DFT results

LDA gives AlInSc<sub>2</sub>C (P4/mmm) a mean density of states in a window of roughly ±0.4 eV centred on E<sub>F</sub> of 0.257 states/eV per atom.
TM predicts that a neutral Y<sub>i</sub> center in Y<sub>8</sub>Ge<sub>3</sub>PS<sub>4</sub> (R-3m) (simulation box of 32 atoms) has a mean density of states in a window of roughly ±0.4 eV centred on E<sub>F</sub> of 0.275 states/eV per atom.